Compound & Symmetry & Case & Method & Remark & Result \\
\hline
Ge & Fd3̄m & ordered alloy formed by replacing 1 out of every 16 Ge atoms with Sb, charge-neutral Ge₁₅Sb cell with R3m symmetry, under [111] uniaxial tensile stress, remaining stresses zero & r2SCAN & on a coarse k-mesh that may miss the band edges & E_LUMO − E_HOMO at the r²SCAN σ_max (0 in case of carrier doping by the impurity) 0.00 eV \\
amorphous-phase Y₂Si₂O₇ & - & one Kr atom, most stable site in a single supercell, center 2.44 Å from the nearest unperturbed host atom, shortest guest–host distance d(Kr–O) = 2.82 Å, static & r2SCAN+rVV10 & a learned potential made the glass; bonds of the glass change & atoms-in-molecules (AIM) charge on krypton 0.02 e; maximum atomic displacement of the glass 1.71 Å; deformation energy of the glass 0.52 eV; deformation energy E_def remaining after guest removal 0.18 eV \\
amorphous-phase MgAl₂O₄ & - & one He atom, lowest-energy site in one cell, centered 2.48 Å from the nearest atom of the pristine glass, shortest contact He–O 2.54 Å & r2SCAN on r2SCAN+rVV10 geometries & not checked against measurements; a learned potential made the glass & E(host + dissolved gas) − E(host) − E(free gas) 0.23 eV \\
a single W adatom on Cu(100) with Ge in a quarter of its top layer & - & - & RPBE & not checked against measurements; the adatom is metastable, as it's lower once it enters or rearranges the surface; it may sink or react before it hops; functionals disagree on its spin; the added element's arrangement is assumed & activation energy for adatom hopping along the easiest direction 0.607 eV; adatom–substrate atom exchange barrier 0.075 eV \\
GaSb (F-43m) with C replacing 3.12% of the Ga atoms (5.5×10²⁰ cm⁻³) & - & neutral dopant repeated periodically, cell clamped at the dopant-free r2SCAN+rVV10 lattice, SO coupling ignored & TASK on r2SCAN geometries & not checked against measurements; its carriers are neither clearly free nor bound & ΔE_VBM (doped minus undoped, host cores aligned) -0.030 eV; spectral weight retained by the valence band edge 97 %; C contribution to the valence band maximum 0.6 % \\
wurtzite Ga₀.₆₇Sc₀.₃₃N(0001) capacitor with Re(0001) electrodes under short-circuit boundary conditions & - & 8 cation planes thick, ordered alloy with zigzag chains of the rarer cation, hcp Re strained to fit the film, single domain, at the interface that the polarization points away from & r2SCAN+rVV10 & not checked against measurements; an interface reacted & area-normalised count of contacts from film nitrogen to electrode rhenium 24.7 per nm²; closest N(film)···Re(electrode) contact 2.06 Å; mean contact distance between the film's nitrogen and the electrode's rhenium atoms 2.14 Å; area-normalised count of contacts from film gallium to electrode rhenium 14.1 per nm²; closest Ga(film)···Re(electrode) contact 2.57 Å; mean contact distance between the film's gallium and the electrode's rhenium atoms 2.76 Å \\
amorphous indium-zinc oxide (1:5 In:Zn) & - & Zn atom (bonded to 4 O at 1.89 to 2.06 Å), undefected host, quenched structure no. 3 & LAK on r2SCAN geometries & such values missed their lab check; a learned potential made the glass & ⁶⁷Zn C_Q -21.3 MHz \\
TS2 for the aqueous Br₂ oxidation of the Ga-As bond in the GaCl₂(H₂O)-AsH₂ cluster model of GaAs & - & 3 further explicit waters, etchant at 1 mol/L, multistep oxidation; at this point: Ga-As breaks & ωB97M-V/SMD//B3LYP-D4 & - & Wiberg bond order (WBO) of the gallium–arsenic bond to the leaving group 0.10; net atomic charge of the gallium centre from intrinsic atomic orbitals 1.04 e; IAO charge on the leaving As 0.39 e \\
monoclinic ZrO₂ & P2₁/c & defect pair of substitutional hafnium on the zirconium site and the oxygen self-interstitial, charge -1, spin 1/2, about C1 symmetry, nucleus: O with 1 O at 2.04 Å, 1 Hf at 2.08 Å and 2 Zr at 2.15 to 2.21 Å, 2.04 Å from the atom with the most spin & r2SCAN on HSE06 geometries & this charge is never the stable one; in a test radical the isotropic part was over 25% off the all-electron value & ¹⁷O Fermi contact term -71.5 MHz; uniaxial hyperfine constant b of the oxygen-17 nucleus (A∥ = a + 2b) -63.6 MHz \\
interstitial water molecule (undissociated or as an OH pair) in a-Ga₂O₃ & - & at a site beside a void where it rests at charge 0 as two hydroxyls, with O bonded to Ga at 1.82 Å, Ga at 2.08 Å, and O bonded to Ga at 1.88 Å, Ga at 1.98 Å, Fermi level at the conduction band minimum, against water vapour & DD-PBE0 & a learned potential made the glass; not checked against measurements, and a related check on crystals missed; without dispersion; one site in one model & energy of formation for charge state 0 -1.40 eV \\
conversion of adsorbed NH₃ and adsorbed oxygen into adsorbed NH₂ and adsorbed OH on Si/Ti-terminated Ti₅Si₃(0001) & - & - & harmonic transition-state theory on rev-vdW-DF2 & this method missed its lab check on barriers; the program warned about an electronic state; an adsorbed atom has sunk below the surface & common logarithm of the rate constant of the forward reaction in s⁻¹ per site, at 200 °C and unit coverages -7.0; common logarithm of the rate constant of the forward reaction in s⁻¹ per site, at 300 °C and unit coverages -3.6; common logarithm of the rate constant of the forward reaction in s⁻¹ per site, at 400 °C and unit coverages -1.2 \\
transition state of the gas-phase protolysis NbH3Cp2 + N2H4 → NbH3(NH2NH)Cp + CpH & - & on the singlet potential energy surface & ωB97X-D3(BJ) & - & length of the Nb-C bond being cleaved 2.89 Å; Mayer bond order (MBO) of the Nb–C bond being broken 0.41; length of the H-N bond being cleaved 1.43 Å; Mayer bond order (MBO) of the H–N bond being broken 0.29; bond-forming Nb···N distance 2.15 Å; Mayer bond order of the developing niobium–nitrogen bond 1.09 \\
amorphous Nb2O5 & - & one H2O molecule, at one cell's lowest site, centred 2.54 Å from the nearest atom of the undisturbed glass, closest contact H to O 1.55 Å & rev-vdW-DF2 on r2SCAN+rVV10 geometries & not checked against measurements; a learned potential made the glass; for the intact gas, which may also react with the glass & E(host + dissolved gas) − E(host) − E(free gas) -1.38 eV \\
InGaZnO4 & P2/m & Zn on Ga's site next to a vacancy of Ga, with its cations ordered, net spin 0 μB at charge -2 and 1 μB at charge -3, in a metastable form at charge -2 & DD-r2SCAN & one charge is never the lowest (negative U); may be a broken-symmetry spin state; the pair isn't bound at some charges & trap level E_t − E_v (-2/-3) 2.20 eV; trap depth E_c − E_t (-2/-3) 1.89 eV \\
amorphous-phase TiO₂ & - & one triplet O2 molecule, most stable location in one simulation box, center-to-nearest-atom distance in undisturbed glass: 1.99 Å, shortest O···O contact: 2.39 Å & PBE0-D3(BJ) on r2SCAN+rVV10 geometries & not checked against measurements; a learned potential made the glass; the search can miss sites where the gas takes an electron or reacts & E(host + dissolved gas) − E(host) − E(free gas) 1.02 eV \\
HfZrO₄ & P1̄ & fluorine interstitial, ordered alloy & r2SCAN & a lower state may be missing; the spin is unsure; the guest may have taken a host atom's site & unpaired electron number in the q = +3 state 0.0; unpaired electron number in the q = +2 state 1; unpaired electron number in the q = +1 state 0.0; F local moment for q = +2 (PAW sphere) 0.00 μB \\
amorphous In-Ga oxide (In:Ga = 2:1) & - & O atom (neighbours In at 2.16 Å (which has 5 O), In at 2.21 Å (6 O), In at 2.22 Å (6 O), In at 2.31 Å (5 O)), defect-free, quenched sample 3, 1 eV broadening, energy scale calibrated to ZnO's measured peak & LAK with a full core hole on r2SCAN geometries & such values missed their lab check; a learned potential made the glass & O K-edge onset energy (σ = 0.25 Mb) 531.54 eV; O K-edge XAS centroid (528–548 eV) 538.07 eV; energy of the 1st of 3 peaks in the oxygen K-edge X-ray absorption spectrum 533.0 eV; energy of the 2nd of 3 maxima in the oxygen K-edge X-ray absorption spectrum 538.0 eV; photon energy at the 3rd of 3 O K-edge absorption maxima 546.4 eV \\
low-cristobalite SiO₂(101) carrying 4.9 single (Q³) SiOH groups per 100 Å² & - & reaction O-GeH3* + H2O → O-GeH2(OH)* + H2 (co-reactant's ligand exchange; following O-H* + Ge2H6 → O-GeH3* + GeH4; the grafted Ge is bonded to one O of the surface; GeH3 = germyl), A_cell = 1.63 nm² & r2SCAN+rVV10 & - & lower bound on the imaginary frequency of the transition state 975 1/cm \\
reaction Co(iPr-amd)2* → Co(CH3CH(CH3)NC(CH2)NCH(CH3)CH3)(iPr-amd)* + H* on Si-terminated CoSi2(111) precovered with 6.1 H per nm² & - & 1.49 nm² cell, iPr-amd: N,N'-diisopropylacetamidinate & RPBE//rev-vdW-DF2 & may be bound too weakly, as this method favours another spin; the reactant is unbound in this method, so this means little & transition-state energy relative to the adsorbed reactant 1.01 eV \\
wurtzite-phase Al₀.₆₇Sc₀.₃₃N (0001) layer between two grounded Ti-terminated TiN (111) contacts & - & 8 cation planes thick, ordered alloy with zigzag chains of the rarer cation, rock-salt TiN strained to fit the film, abrupt single-domain model, with 1/3 H added for each outermost cation at its top interface, at the top electrode & LDA on r2SCAN+rVV10 geometries & the same calculation in r2SCAN+rVV10 missed its lab check; the electrode is strained by up to 5.6%; includes any change in the interface's bonding & change in the interfacial barrier E_C − E_F on ferroelectric switching (P away from minus toward the electrode) -0.64 eV \\
Si₀.₇₅Ge₀.₂₅ grown pseudomorphically on Si(001) & - & Ge atom (bonded to 4 Si at 2.39 to 2.40 Å; 3.8 Å from the defect's centre; 6.2 Å into the Si0.75Ge0.25 from the other interface) at a Ge vacancy (charge 0; 7.6 Å into the Si0.75Ge0.25 from the interface) in a stack & HSE06 ΔSCF & atoms' shifts narrowly missed their lab check; one small model of the interface & Ge 2p binding energy shift referenced to the average in the interior of defect-free Si₀.₇₅Ge₀.₂₅ -0.09 eV \\
homogeneous gas-phase Nb((CH₃)₃CN)(N(CH₃)₂)3 + Si₂H₆ reaction producing Nb(SiH₃NC(CH₃)₃)(N(CH₃)₂)3(SiH₃) & - & - & ωB97X-D3(BJ) & - & atomic charge of Nb in the first reactant from Hirshfeld population analysis 0.78 e; reacting Si–Si bond distance in reactant 2 2.33 Å; MBO(Si–Si) for the reacting bond in the second reactant 0.95; partial atomic charge (Hirshfeld) on the reacting silicon of the second reactant 0.2 e \\
ZrSSe on PtSe₂ with the Se plane at the interface (Se-Zr-S upward), midway between AbC AbC and AbC BcA stacking & - & stacking listed bottom to top, anions in uppercase, layers strained to a common in-plane lattice constant & rev-vdW-DF2 & not checked against measurements; sensitive to the choice of valence shells & total energy referenced to the AbC AbC stacking order 38.68 meV per unit cell; van der Waals gap (distance between facing atomic planes) 3.103 Å \\
aqueous Si(OH)3-PH2 & - & before any attack on the bond shown by the dash & ωB97M-V/SMD//B3LYP-D4 & - & Wiberg bond order (WBO) of the silicon–phosphorus bond to the leaving group 0.91; net atomic charge of the silicon centre from intrinsic atomic orbitals 1.67 e; IAO charge on the leaving P -0.21 e; highest occupied molecular orbital (HOMO) energy -9.519 eV; lowest unoccupied MO energy (orbital may be spatially diffuse) 0.674 eV \\